Relaxed structures from a DFT study of the reaction O-AlEt2* + H2O2 → O-AlEt(OOH)* + C2H6 (co-reactant's ligand exchange; following O-H* + AlEt3 → O-AlEt2* + C2H6; the grafted Al is bonded to one O and one OH of the surface) on α-cristobalite SiO2(101) with 4.9 single silanols per nm²

They can include metastable forms, forms that only their symmetry keeps from distorting, and reference structures, such as a clean host or a free molecule. Many lattices were held, and may come from another functional. Learned potentials proposed many of the starting structures, and made any amorphous part.

A slab (1 Al, 4 C, 27 H, 66 O and 32 Si atoms), relaxed in r2SCAN+rVV10 with the first 40 atoms held:
130
Lattice="12.8567 0 0 -2.0524 12.6918 0 0 0 25" pbc="T T F"
H 7.08 2.814 6
H 3.353 5.987 6
H -0.375 9.16 6
H 8.755 12.333 6
H 1.73 0.184 6.474
H 10.859 3.357 6.474
H 7.132 6.53 6.474
H 3.405 9.703 6.474
O 5.86 1.102 7.332
O 2.133 4.275 7.332
O 11.262 7.448 7.332
O 7.535 10.621 7.332
Si 6.589 2.542 7.355
Si 2.862 5.715 7.355
Si -0.866 8.888 7.355
Si 8.264 12.061 7.355
Si 2.254 0.294 7.843
O 9.266 0.518 7.774
Si 11.383 3.467 7.843
O 5.539 3.691 7.774
Si 7.656 6.64 7.843
O 1.812 6.864 7.774
Si 3.929 9.813 7.843
O 10.942 10.037 7.774
O 0 2.816 7.898
O 9.129 5.989 7.898
O 5.402 9.162 7.898
O 1.675 12.335 7.898
Si 5.232 0.017 8.345
O 2.383 1.84 8.29
Si 1.505 3.19 8.345
O 11.512 5.013 8.29
Si 10.634 6.363 8.345
O 7.785 8.186 8.29
Si 6.907 9.536 8.345
O 4.058 11.358 8.29
O 7.806 2.577 8.414
O 4.078 5.75 8.414
O 0.351 8.923 8.414
O 9.48 12.096 8.414
Si 9.111 1.723 8.844
O 10.409 2.68 8.866
Si 5.378 4.891 8.851
O 6.678 5.851 8.867
Si 1.652 8.064 8.857
O 2.955 9.021 8.866
Si 10.774 11.236 8.85
O -0.774 12.187 8.868
O 5.249 0.637 9.842
O 1.53 3.846 9.817
O 10.666 7.024 9.816
O 6.907 10.163 9.834
O 8.953 1.142 10.344
O 5.2 4.29 10.342
O 10.503 10.663 10.334
O 1.488 7.475 10.352
O 0.13 2.146 11.233
O 9.164 5.394 11.208
Si 4.581 0.392 11.294
Si 0.873 3.586 11.262
Si 9.983 6.789 11.252
Si 6.269 9.966 11.298
O 1.744 11.677 11.266
O 5.46 8.567 11.352
O 3.59 1.62 11.647
O -0.177 4.765 11.603
O 8.976 8.004 11.588
O 5.282 11.203 11.629
Si 11.065 10.838 11.843
Si 9.467 1.417 11.854
Si 5.687 4.516 11.87
Si 1.931 7.7 11.898
O -0.338 10.167 11.936
O 10.913 0.774 12.143
O 7.162 3.911 12.131
O 9.588 2.989 12.183
O 5.799 6.093 12.198
O 3.404 7.092 12.19
O -1.637 12.398 12.231
Si 8.704 4.33 12.346
O 2.029 9.26 12.272
O 5.753 0.413 12.428
Si 12.478 1.102 12.372
O 2.042 3.631 12.377
O 11.137 6.774 12.385
Si 4.954 7.448 12.413
O 7.45 10.003 12.402
Si 1.157 10.627 12.376
Si -0.401 5.904 12.739
Si 8.755 9.112 12.75
Si 5.094 12.365 12.734
O 8.386 0.695 12.822
Si 3.355 2.769 12.768
O 4.643 3.749 12.84
O 0.882 6.879 12.817
O 10.042 10.082 12.852
O -0.128 1.765 13.837
O 8.941 4.99 13.817
O 1.222 11.297 13.81
O 5.217 7.99 13.94
H 9.856 4.962 14.139
H 0.787 1.741 14.157
O 2.96 2.133 14.209
O -0.774 5.196 14.16
H 6.156 8.098 14.169
O 8.363 8.378 14.153
O 4.984 11.687 14.233
H -0.339 4.362 14.372
H 8.796 7.541 14.356
H 3.542 1.5 14.65
H -0.378 8.749 14.639
H 3.894 10.639 14.723
H 5.716 11.847 14.835
O 3.168 10.013 15.024
H 0.975 7.936 15.413
H 4.247 8.548 15.423
Al 1.565 11.014 15.505
H 4.932 0.519 15.589
C 0.065 8.509 15.614
O 3.833 9.203 16.028
H -0.631 7.831 16.123
C 2.276 12.66 16.333
C 0.366 9.778 16.425
H 3.508 0.643 16.62
H -0.575 10.302 16.65
H 4.019 11.776 17.325
H 0.776 9.503 17.406
C 3.155 12.404 17.568
H 5.592 0.633 18.02
H 2.599 11.871 18.346

A slab (1 Al, 4 C, 27 H, 66 O and 32 Si atoms), relaxed in r2SCAN+rVV10 with the first 40 atoms held:
130
Lattice="12.8567 0 0 -2.0524 12.6918 0 0 0 25" pbc="T T F"
H 7.08 2.814 6
H 3.353 5.987 6
H -0.375 9.16 6
H 8.755 12.333 6
H 1.73 0.184 6.474
H 10.859 3.357 6.474
H 7.132 6.53 6.474
H 3.405 9.703 6.474
O 5.86 1.102 7.332
O 2.133 4.275 7.332
O 11.262 7.448 7.332
O 7.535 10.621 7.332
Si 6.589 2.542 7.355
Si 2.862 5.715 7.355
Si -0.866 8.888 7.355
Si 8.264 12.061 7.355
Si 2.254 0.294 7.843
O 9.266 0.518 7.774
Si 11.383 3.467 7.843
O 5.539 3.691 7.774
Si 7.656 6.64 7.843
O 1.812 6.864 7.774
Si 3.929 9.813 7.843
O 10.942 10.037 7.774
O 0 2.816 7.898
O 9.129 5.989 7.898
O 5.402 9.162 7.898
O 1.675 12.335 7.898
Si 5.232 0.017 8.345
O 2.383 1.84 8.29
Si 1.505 3.19 8.345
O 11.512 5.013 8.29
Si 10.634 6.363 8.345
O 7.785 8.186 8.29
Si 6.907 9.536 8.345
O 4.058 11.358 8.29
O 7.806 2.577 8.414
O 4.078 5.75 8.414
O 0.351 8.923 8.414
O 9.48 12.096 8.414
Si 9.11 1.722 8.849
Si 10.773 11.238 8.85
O 10.409 2.68 8.863
Si 5.378 4.89 8.851
O 6.678 5.849 8.866
Si 1.652 8.065 8.856
O 2.954 9.022 8.867
O -0.773 12.185 8.868
O 5.278 0.626 9.841
O 1.535 3.839 9.82
O 10.676 7.021 9.815
O 6.888 10.168 9.832
O 8.946 1.15 10.346
O 5.19 4.281 10.336
O 10.499 10.674 10.338
O 1.483 7.488 10.359
O 0.118 2.141 11.229
O 9.163 5.387 11.194
Si 9.984 6.781 11.246
Si 4.619 0.398 11.295
Si 0.872 3.575 11.261
Si 6.256 9.986 11.305
O 1.744 11.694 11.28
O 5.445 8.58 11.352
O 3.606 1.627 11.589
O -0.168 4.764 11.599
O 8.981 7.998 11.575
O 5.279 11.215 11.665
Si 9.425 1.415 11.871
Si 5.675 4.518 11.864
Si 1.924 7.696 11.905
O -0.354 10.195 11.948
Si 11.036 10.85 11.852
O 10.884 0.779 12.146
O 7.149 3.918 12.125
O 9.576 2.993 12.194
O 5.783 6.096 12.173
O 3.396 7.103 12.203
Si 8.691 4.333 12.339
O 1.997 9.258 12.306
O -1.666 12.407 12.262
Si 12.441 1.113 12.374
O 2.037 3.611 12.385
O 11.135 6.761 12.385
Si 4.953 7.458 12.41
O 7.454 9.989 12.391
Si 1.146 10.638 12.352
O 5.74 0.409 12.459
Si 3.362 2.748 12.731
Si -0.404 5.891 12.74
Si 8.746 9.095 12.746
O 8.34 0.722 12.827
O 4.625 3.755 12.834
O 0.869 6.885 12.832
Si 5.082 12.336 12.836
O 10.035 10.069 12.858
O -0.161 1.805 13.831
O 8.917 5.026 13.801
O 1.21 11.269 13.834
O 5.22 7.971 13.94
H 0.757 1.785 14.139
O 3.015 2.007 14.147
H 9.823 4.977 14.142
O 8.376 8.334 14.14
H 3.369 1.114 14.243
O -0.755 5.169 14.159
H 6.146 8.156 14.169
H -0.411 4.277 14.296
H 8.711 7.436 14.255
O 5.056 11.739 14.319
H 4.478 10.99 14.596
H -0.814 8.686 14.731
O 3.286 9.981 15.142
Al 1.611 10.427 15.283
H 4.146 8.341 15.365
H 0.343 7.613 15.517
H 2.852 12.546 15.498
C -0.383 8.409 15.7
O 3.591 8.837 16.003
H -1.193 7.979 16.297
C 0.265 9.616 16.407
C 2.445 12.673 16.509
H 4.177 1.024 16.583
H -0.506 10.36 16.646
H 1.502 12.102 16.646
H 6.436 0.194 17.417
H 0.696 9.303 17.364
H 3.76 11.241 17.476
C 3.478 12.293 17.557
H 3.101 12.474 18.566

A slab (1 Al, 4 C, 27 H, 66 O and 32 Si atoms), relaxed in r2SCAN+rVV10 with the first 40 atoms held:
130
Lattice="12.8567 0 0 -2.0524 12.6918 0 0 0 25" pbc="T T F"
H 7.08 2.814 6
H 3.353 5.987 6
H -0.375 9.16 6
H 8.755 12.333 6
H 1.73 0.184 6.474
H 10.859 3.357 6.474
H 7.132 6.53 6.474
H 3.405 9.703 6.474
O 5.86 1.102 7.332
O 2.133 4.275 7.332
O 11.262 7.448 7.332
O 7.535 10.621 7.332
Si 6.589 2.542 7.355
Si 2.862 5.715 7.355
Si -0.866 8.888 7.355
Si 8.264 12.061 7.355
Si 2.254 0.295 7.843
O 9.267 0.518 7.774
Si 11.383 3.467 7.843
O 5.539 3.691 7.774
Si 7.656 6.64 7.843
O 1.812 6.864 7.774
Si 3.929 9.813 7.843
O 10.941 10.037 7.774
O 0 2.816 7.898
O 9.129 5.989 7.898
O 5.402 9.162 7.898
O 1.675 12.335 7.898
Si 5.232 0.017 8.345
O 2.383 1.84 8.29
Si 1.505 3.19 8.345
O 11.512 5.013 8.29
Si 10.634 6.363 8.345
O 7.785 8.186 8.29
Si 6.907 9.536 8.345
O 4.058 11.358 8.29
O 7.806 2.577 8.414
O 4.078 5.75 8.414
O 0.351 8.923 8.414
O 9.481 12.096 8.414
Si 9.105 1.719 8.85
Si 10.773 11.235 8.848
O 10.41 2.672 8.867
Si 5.381 4.895 8.853
O 6.684 5.849 8.865
Si 1.651 8.068 8.858
O 2.957 9.019 8.864
O -0.777 12.189 8.869
O 5.258 0.63 9.841
O 1.521 3.796 9.842
O 10.67 7.011 9.82
O 6.954 10.189 9.816
O 8.898 1.143 10.345
O 10.504 10.64 10.322
O 5.207 4.343 10.363
O 1.468 7.513 10.365
O 9.287 5.282 11.218
O 5.513 8.483 11.187
Si 6.289 9.904 11.248
O 1.733 11.664 11.249
Si 4.591 0.369 11.29
O 0.095 2.144 11.325
Si 0.888 3.557 11.304
Si 10.019 6.728 11.262
O 3.608 1.61 11.627
O -0.124 4.767 11.646
O 8.957 7.893 11.613
O 5.251 11.091 11.594
Si 11.051 10.788 11.836
Si 9.404 1.318 11.872
Si 5.712 4.549 11.89
Si 1.948 7.73 11.902
O -0.339 10.145 11.939
O 10.867 0.665 12.068
O 7.187 3.941 12.118
O 3.429 7.122 12.123
O -1.677 12.349 12.249
O 9.541 2.873 12.286
O 5.805 6.109 12.303
O 2.04 9.281 12.326
O 5.76 0.361 12.421
Si 12.409 1.038 12.373
O 2.065 3.57 12.416
Si 8.741 4.273 12.372
O 11.181 6.775 12.385
Si 4.974 7.492 12.359
O 7.442 9.918 12.38
Si 1.146 10.641 12.383
Si 8.744 9.031 12.749
Si 5.05 12.216 12.735
O 8.355 0.535 12.826
Si 3.418 2.751 12.759
O 4.679 3.747 12.841
Si -0.356 5.92 12.764
O 0.926 6.895 12.841
O 10.032 10.007 12.827
O 8.972 4.979 13.823
O 5.198 8.256 13.79
O 1.167 11.364 13.79
O -0.199 1.689 13.852
H 4.946 10.476 14.147
O 3.278 2.073 14.241
H 9.878 4.942 14.165
O -0.736 5.241 14.197
H 6.091 8.182 14.161
O 8.375 8.328 14.171
O 4.86 11.443 14.177
H 8.737 7.45 14.338
H 2.461 1.579 14.389
H -0.205 4.497 14.497
H 12.535 1.098 14.605
H 0.087 8.585 14.829
H -1.62 11.875 14.859
H 4.509 1.203 15.217
H 3.719 11.868 15.238
H 2.549 9.029 15.491
Al 1.285 11.248 15.535
C 0.481 8.496 15.85
O 2.961 12.132 15.842
O 5.141 0.889 15.906
H 0.706 7.434 16.003
C -1.528 11.913 15.951
C 1.7 9.408 16.08
H 2.077 0.72 16.209
H 11.081 10.905 16.298
H 10.535 12.567 16.345
C -0.117 12.336 16.393
H -0.341 8.751 16.528
H 2.017 9.339 17.128
H -0.042 12.251 17.485

A slab (1 Al, 4 C, 27 H, 66 O and 32 Si atoms), relaxed in r2SCAN+rVV10 with the first 40 atoms held:
130
Lattice="12.8567 0 0 -2.0524 12.6918 0 0 0 25" pbc="T T F"
H 7.08 2.814 6
H 3.353 5.987 6
H -0.375 9.16 6
H 8.755 12.333 6
H 1.73 0.184 6.474
H 10.859 3.357 6.474
H 7.132 6.53 6.474
H 3.405 9.703 6.474
O 5.86 1.102 7.332
O 2.133 4.275 7.332
O 11.262 7.448 7.332
O 7.535 10.621 7.332
Si 6.589 2.542 7.355
Si 2.862 5.715 7.355
Si -0.866 8.888 7.355
Si 8.264 12.061 7.355
Si 2.254 0.295 7.843
O 9.267 0.518 7.774
Si 11.383 3.467 7.843
O 5.539 3.691 7.774
Si 7.656 6.64 7.843
O 1.812 6.864 7.774
Si 3.929 9.813 7.843
O 10.941 10.037 7.774
O 0 2.816 7.898
O 9.129 5.989 7.898
O 5.402 9.162 7.898
O 1.675 12.335 7.898
Si 5.232 0.017 8.345
O 2.383 1.84 8.29
Si 1.505 3.19 8.345
O 11.512 5.013 8.29
Si 10.634 6.363 8.345
O 7.785 8.186 8.29
Si 6.907 9.536 8.345
O 4.058 11.358 8.29
O 7.806 2.577 8.414
O 4.078 5.75 8.414
O 0.351 8.923 8.414
O 9.481 12.096 8.414
Si 9.103 1.72 8.847
O 10.41 2.671 8.868
Si 5.381 4.895 8.852
O 6.683 5.849 8.865
Si 1.651 8.066 8.857
O 2.955 9.02 8.864
Si 10.775 11.237 8.853
O -0.775 12.19 8.868
O 5.252 0.613 9.849
O 1.532 3.802 9.839
O 10.671 7.01 9.82
O 6.954 10.191 9.814
O 8.876 1.146 10.34
O 10.517 10.675 10.345
O 5.208 4.34 10.361
O 1.469 7.493 10.356
O 9.272 5.29 11.215
O 5.491 8.495 11.176
Si 6.278 9.909 11.242
Si 4.592 0.379 11.306
O 0.103 2.131 11.286
Si 0.886 3.551 11.292
Si 10.015 6.73 11.26
O 1.714 11.687 11.311
O 3.625 1.635 11.627
O -0.137 4.754 11.627
O 8.962 7.904 11.607
O 5.249 11.104 11.585
Si 9.393 1.325 11.861
Si 5.708 4.558 11.888
Si 1.943 7.713 11.893
Si 11.043 10.816 11.87
O 10.856 0.667 12.027
O -0.35 10.172 11.988
O 7.179 3.941 12.125
O 3.426 7.113 12.126
O 9.537 2.879 12.275
O 5.813 6.121 12.284
O 2.031 9.268 12.294
O -1.697 12.372 12.321
O 5.764 0.369 12.436
Si 12.384 1.065 12.358
O 2.049 3.566 12.419
Si 8.734 4.278 12.369
O 11.177 6.765 12.385
Si 4.97 7.496 12.351
O 7.428 9.915 12.378
Si 1.149 10.63 12.423
Si 8.734 9.034 12.748
Si 5.055 12.22 12.737
O 8.357 0.544 12.828
Si 3.414 2.766 12.764
O 4.665 3.777 12.842
Si -0.363 5.9 12.753
O 0.915 6.881 12.83
O 10.012 10.019 12.838
O -0.291 1.809 13.803
O 8.972 4.981 13.821
O 5.209 8.26 13.779
O 1.213 11.272 13.869
H 6.103 8.177 14.148
H 4.966 10.469 14.138
O 3.281 2.082 14.241
H 9.882 4.951 14.154
O -0.735 5.201 14.178
O 8.362 8.319 14.163
O 4.888 11.438 14.175
H 8.717 7.436 14.322
H 2.433 1.664 14.438
H -0.276 4.383 14.402
H 12.465 1.273 14.597
H 1.168 0.043 15.029
H 0.403 8.139 15.113
H 2.891 8.839 15.069
H 4.436 0.999 15.181
H 3.783 11.824 15.292
Al 1.461 10.909 15.574
C 2.213 9.121 15.887
O 3.007 11.994 15.906
O 4.981 0.755 15.964
H 1.436 7.057 16.03
C 1.072 8.089 15.98
C 1.315 0.134 16.114
H 1.919 1.029 16.304
H 0.333 0.32 16.574
H -0.772 10.746 16.671
C -0.044 11.57 16.652
H 2.821 9.072 16.8
H 0.453 8.26 16.867
H 0.24 11.719 17.701

A slab (1 Al, 4 C, 27 H, 66 O and 32 Si atoms), relaxed in r2SCAN+rVV10 with the first 40 atoms held:
130
Lattice="12.8567 0 0 -2.0524 12.6918 0 0 0 25" pbc="T T F"
H 7.08 2.814 6
H 3.353 5.987 6
H -0.375 9.16 6
H 8.755 12.333 6
H 1.73 0.184 6.474
H 10.859 3.357 6.474
H 7.132 6.53 6.474
H 3.405 9.703 6.474
O 5.86 1.102 7.332
O 2.133 4.275 7.332
O 11.262 7.448 7.332
O 7.535 10.621 7.332
Si 6.589 2.542 7.355
Si 2.862 5.715 7.355
Si -0.866 8.888 7.355
Si 8.264 12.061 7.355
Si 2.254 0.295 7.843
O 9.267 0.518 7.774
Si 11.383 3.467 7.843
O 5.539 3.691 7.774
Si 7.656 6.64 7.843
O 1.812 6.864 7.774
Si 3.929 9.813 7.843
O 10.941 10.037 7.774
O 0 2.816 7.898
O 9.129 5.989 7.898
O 5.402 9.162 7.898
O 1.675 12.335 7.898
Si 5.232 0.017 8.345
O 2.383 1.84 8.29
Si 1.505 3.19 8.345
O 11.512 5.013 8.29
Si 10.634 6.363 8.345
O 7.785 8.186 8.29
Si 6.907 9.536 8.345
O 4.058 11.358 8.29
O 7.806 2.577 8.414
O 4.078 5.75 8.414
O 0.351 8.923 8.414
O 9.481 12.096 8.414
Si 9.103 1.719 8.849
Si 5.382 4.897 8.849
O 10.41 2.67 8.868
O 6.684 5.85 8.865
Si 1.65 8.066 8.859
O 2.956 9.018 8.864
Si 10.775 11.237 8.853
O -0.775 12.19 8.868
O 1.543 3.802 9.838
O 10.67 7.004 9.824
O 6.969 10.187 9.814
O 5.242 0.62 9.85
O 8.863 1.152 10.341
O 10.521 10.667 10.342
O 5.209 4.344 10.358
O 1.463 7.495 10.36
O 9.274 5.283 11.224
O 5.487 8.495 11.166
Si 6.284 9.903 11.235
Si 4.599 0.356 11.312
O 0.103 2.13 11.274
Si 0.888 3.546 11.285
Si 10.02 6.723 11.267
O 1.731 11.658 11.285
O -0.142 4.745 11.611
O 8.968 7.897 11.617
O 5.256 11.103 11.56
O 3.629 1.598 11.685
Si 9.39 1.319 11.861
Si 5.705 4.57 11.883
Si 1.934 7.702 11.9
Si 11.042 10.817 11.868
O 10.858 0.67 11.997
O -0.352 10.171 11.995
O 7.17 3.944 12.129
O 3.423 7.107 12.121
O 9.524 2.871 12.289
O 5.817 6.132 12.284
Si 4.964 7.501 12.342
O 2.02 9.253 12.317
O -1.698 12.375 12.304
O 5.773 0.342 12.437
Si 12.383 1.066 12.352
O 2.05 3.572 12.415
Si 8.727 4.274 12.376
O 11.183 6.755 12.392
O 7.424 9.903 12.381
Si 1.152 10.626 12.416
Si 5.066 12.197 12.732
O 8.366 0.524 12.831
Si 3.409 2.767 12.769
O 4.644 3.805 12.829
Si -0.363 5.875 12.752
O 0.918 6.854 12.837
Si 8.737 9.032 12.752
O 10.009 10.024 12.837
O 12.525 1.803 13.802
O 8.957 4.979 13.828
O 5.193 8.271 13.771
O 1.233 11.307 13.841
H 6.086 8.188 14.142
H 4.995 10.403 14.074
O 4.907 11.37 14.147
O 3.256 2.046 14.229
H 9.865 4.949 14.166
O -0.716 5.136 14.164
O 8.367 8.321 14.171
H -0.409 4.226 14.261
H 8.717 7.436 14.326
H 12.657 1.225 14.565
H -1.248 12.294 14.803
H 0.026 8.501 14.919
H 4.486 0.896 15.007
H 2.968 2.589 14.968
H 2.564 8.792 15.269
H 3.809 11.688 15.254
Al 1.389 11.06 15.571
O 5.152 0.723 15.71
C 0.527 8.365 15.887
H -1.772 11.026 15.882
C -1.343 12.034 15.864
O 3.061 11.967 15.869
H 0.693 7.288 16.001
C 1.827 9.189 15.982
H 12.819 0.001 16.332
H 2.409 0.446 16.631
C 0.029 12.091 16.55
H -0.191 8.665 16.659
H 2.272 9.054 16.976
H -0.061 11.743 17.587

A slab (1 Al, 4 C, 27 H, 66 O and 32 Si atoms), relaxed in r2SCAN+rVV10 with the first 40 atoms held:
130
Lattice="12.8567 0 0 -2.0524 12.6918 0 0 0 25" pbc="T T F"
H 7.08 2.814 6
H 3.353 5.987 6
H -0.375 9.16 6
H 8.755 12.333 6
H 1.73 0.184 6.474
H 10.859 3.357 6.474
H 7.132 6.53 6.474
H 3.405 9.703 6.474
O 5.86 1.102 7.332
O 2.133 4.275 7.332
O 11.262 7.448 7.332
O 7.535 10.621 7.332
Si 6.589 2.542 7.355
Si 2.862 5.715 7.355
Si -0.866 8.888 7.355
Si 8.264 12.061 7.355
Si 2.254 0.294 7.843
O 9.266 0.518 7.774
Si 11.383 3.467 7.843
O 5.539 3.691 7.774
Si 7.656 6.64 7.843
O 1.812 6.864 7.774
Si 3.929 9.813 7.843
O 10.942 10.037 7.774
O 0 2.816 7.898
O 9.129 5.989 7.898
O 5.402 9.162 7.898
O 1.675 12.335 7.898
Si 5.232 0.017 8.345
O 2.383 1.84 8.29
Si 1.505 3.19 8.345
O 11.512 5.013 8.29
Si 10.634 6.363 8.345
O 7.785 8.186 8.29
Si 6.907 9.536 8.345
O 4.058 11.358 8.29
O 7.806 2.577 8.414
O 4.078 5.75 8.414
O 0.351 8.923 8.414
O 9.48 12.096 8.414
Si 1.647 8.064 8.846
Si 9.107 1.72 8.856
O 10.409 2.676 8.866
Si 5.378 4.893 8.854
O 6.681 5.849 8.867
O 2.956 9.015 8.869
Si 10.785 11.238 8.858
O -0.776 12.201 8.864
O 5.236 0.67 9.824
O 1.526 3.848 9.813
O 10.645 7.014 9.822
O 6.919 10.168 9.827
O 1.414 7.451 10.32
O 8.928 1.157 10.364
O 5.186 4.329 10.358
O 10.639 10.658 10.36
O 0.071 2.18 11.223
Si 0.846 3.602 11.247
O 9.192 5.354 11.236
O 1.75 11.691 11.242
Si 4.563 0.422 11.27
Si 9.982 6.77 11.268
O 5.492 8.524 11.31
Si 6.277 9.938 11.283
O 3.558 1.633 11.635
O -0.183 4.801 11.577
O 8.967 7.974 11.63
O 5.262 11.155 11.605
Si 1.914 7.672 11.841
Si 9.411 1.378 11.898
Si 5.657 4.539 11.895
Si -1.728 10.884 11.896
O 3.381 7.018 12.04
O 7.13 3.929 12.139
O 10.878 0.771 12.159
O 2.078 9.232 12.183
O -0.266 10.283 12.193
O -1.646 12.458 12.246
O 9.508 2.943 12.282
O 5.768 6.101 12.293
O 5.752 0.453 12.38
Si 12.433 1.141 12.375
O 2.007 3.64 12.369
Si 8.672 4.322 12.38
O 11.143 6.786 12.393
Si 4.896 7.458 12.376
O 7.462 9.992 12.378
Si 1.303 10.642 12.419
Si -0.398 5.913 12.739
Si 5.027 12.304 12.712
O 8.353 0.587 12.844
Si 3.318 2.779 12.761
O 4.611 3.75 12.845
O 0.878 6.905 12.824
Si 8.782 9.132 12.752
O 10.059 10.109 12.836
O -0.173 1.829 13.832
O 8.877 5.029 13.836
O 5.056 8.162 13.837
O 1.712 11.256 13.825
H 0.744 1.8 14.149
O 2.905 2.145 14.196
H 9.786 5.029 14.173
O -0.742 5.182 14.153
H 8.485 7.489 14.248
O 8.484 8.454 14.21
O 4.674 11.56 14.154
H -0.378 4.3 14.298
H 4.37 8.025 14.498
H 5.396 10.976 14.565
H 3.539 1.611 14.695
H 2.443 8.31 14.714
H 6.96 9.427 14.853
O 7.658 11.18 15.102
Al 2.944 11.428 15.061
H 5.262 1.291 15.255
O 6.585 10.223 15.296
C 2.295 8.601 15.761
H 1.228 8.834 15.83
C 5 0.49 15.968
H 8.073 11.163 15.977
H 4.218 9.513 16.219
C 3.157 9.805 16.17
H 4.022 0.752 16.399
H 2.468 7.712 16.379
H 7.051 0.289 16.703
C 6.052 0.517 17.091
H 2.915 10.067 17.21
H 6.118 1.488 17.593
H 3.778 12.461 17.859

A slab (1 Al, 4 C, 25 H, 64 O and 32 Si atoms), relaxed in r2SCAN+rVV10 with the first 40 atoms held:
126
Lattice="12.8567 0 0 -2.0524 12.6918 0 0 0 25" pbc="T T F"
H 7.08 2.814 6
H 3.353 5.987 6
H -0.375 9.16 6
H 8.755 12.333 6
H 1.73 0.184 6.474
H 10.859 3.357 6.474
H 7.132 6.53 6.474
H 3.405 9.703 6.474
O 5.86 1.102 7.332
O 2.133 4.275 7.332
O 11.262 7.448 7.332
O 7.535 10.621 7.332
Si 6.589 2.542 7.355
Si 2.862 5.715 7.355
Si -0.866 8.888 7.355
Si 8.264 12.061 7.355
Si 2.254 0.294 7.843
O 9.266 0.518 7.774
Si 11.383 3.467 7.843
O 5.539 3.691 7.774
Si 7.656 6.64 7.843
O 1.812 6.864 7.774
Si 3.929 9.813 7.843
O 10.942 10.037 7.774
O 0 2.816 7.898
O 9.129 5.989 7.898
O 5.402 9.162 7.898
O 1.675 12.335 7.898
Si 5.232 0.017 8.345
O 2.383 1.84 8.29
Si 1.505 3.19 8.345
O 11.512 5.013 8.29
Si 10.634 6.363 8.345
O 7.785 8.186 8.29
Si 6.907 9.536 8.345
O 4.058 11.358 8.29
O 7.806 2.577 8.414
O 4.078 5.75 8.414
O 0.351 8.923 8.414
O 9.48 12.096 8.414
Si 9.106 1.718 8.856
O 10.408 2.674 8.869
Si 5.379 4.895 8.856
O 6.683 5.849 8.866
Si 1.651 8.065 8.853
O 2.954 9.02 8.865
Si 10.783 11.237 8.857
O -0.777 12.199 8.865
O 5.22 0.668 9.825
O 1.51 3.838 9.82
O 10.639 7 9.828
O 6.958 10.192 9.813
O 1.46 7.472 10.342
O 8.906 1.143 10.359
O 5.192 4.353 10.369
O 10.608 10.657 10.355
O 0.017 2.206 11.245
O 5.453 8.522 11.173
Si 6.249 9.931 11.226
O 1.66 11.744 11.246
Si 4.52 0.449 11.263
Si 0.812 3.62 11.253
O 9.179 5.352 11.266
Si 9.96 6.774 11.269
O 5.212 11.139 11.517
O 3.559 1.693 11.621
O -0.197 4.842 11.567
O 8.94 7.988 11.59
Si 9.364 1.35 11.902
Si 5.639 4.579 11.912
Si 1.91 7.736 11.878
Si 11.063 10.888 11.898
O 10.836 0.761 12.174
O 7.102 3.966 12.193
O 3.386 7.135 12.154
O 2.033 9.306 12.194
O -0.335 10.285 12.208
O -1.696 12.464 12.238
O 9.445 2.912 12.288
O 5.76 6.148 12.296
O 5.719 0.445 12.369
Si 12.389 1.149 12.385
O 1.967 3.656 12.383
Si 8.658 4.317 12.41
O 11.114 6.814 12.403
Si 4.93 7.528 12.354
O 7.375 9.968 12.384
Si 1.221 10.694 12.429
Si -0.412 5.951 12.733
Si 8.712 9.116 12.735
Si 4.974 12.255 12.651
O 8.308 0.52 12.834
Si 3.296 2.818 12.764
O 0.856 6.949 12.824
O 9.974 10.119 12.825
O 4.57 3.812 12.852
O -0.221 1.82 13.847
O 5.185 8.318 13.769
O 1.599 11.337 13.83
O 8.92 4.988 13.871
O 4.579 11.382 14.034
O -0.761 5.215 14.144
H 6.079 8.222 14.136
H 4.913 10.463 14.059
H 0.69 1.775 14.176
O 2.9 2.155 14.19
H 9.838 4.962 14.181
O 8.342 8.403 14.153
H -0.325 4.377 14.336
H 8.775 7.569 14.367
H 3.542 1.615 14.669
H 2.736 8.228 14.818
H 5.383 1.337 15.086
Al 2.85 11.472 15.052
H 1.212 8.848 15.435
C 2.251 8.636 15.709
C 5.135 0.573 15.841
C 2.974 9.893 16.211
H 7.223 0.247 16.421
H 4.223 0.922 16.35
H 4.02 9.648 16.447
H 2.231 7.833 16.454
C 6.276 0.554 16.877
H 2.547 10.188 17.182
H 6.443 1.535 17.335
H 4.015 12.539 17.686
